Simulation summary

1. TaCrAlC [P-3m1], at 15 GPa: MACE-MPA-0 (machine-learned potential) average volume per atom 12.2 Å3/atom
2. PbTiCSe [P3m1, #156]: DFT (LDA) average volume per atom 19.7 Å3/atom
3. GaAl2Sb3 [P3m1], at 2 GPa: DFT-PBEsol average volume per atom 28.1 Å3/atom
4. rock-salt SrTe: r²SCAN+D3(BJ) average volume per atom 37.1 Å3/atom
5. WMoS$_{2}$Se$_{2}$ [Cm, #8], +1% biaxial strain in the (100) plane: DFT (LDA) average volume per atom 18.8 Å3/atom
6. Pd2Na [P63/mmc], +1.2% biaxial strain in the (0001) plane: PET-MAD-S 1.6 (machine-learned potential) average volume per atom 18.0 Å3/atom
7. Sn$_{5}$Si$_{9}$ [R3m, #160], +1.2% uniaxial strain along [11-20]: DFT-PBE average volume per atom 25.8 Å3/atom
8. NaLi$_{3}$H$_{4}$ [Pmmm, #47]: DFT-PBEsol average volume per atom 9.5 Å3/atom
9. LaYAl$_{2}$O$_{6}$ [I-42m, #121]: DFT (r2SCAN) average volume per atom 10.5 Å3/atom
10. InGaPAs [Pmm2], +0.75% biaxial strain in the (001) plane: MACE-MPA-0+D3(BJ) (machine-learned potential) average volume per atom 24.5 Å3/atom
11. MgSnCSe [R3m, #160], -2.4% uniaxial strain along [11-20]: rSCAN average volume per atom 21.6 Å3/atom
12. SnGeSi$_{2}$O$_{8}$ [C2, #5]: MACE-MPA-0 (machine-learned potential) average volume per atom 16.8 Å3/atom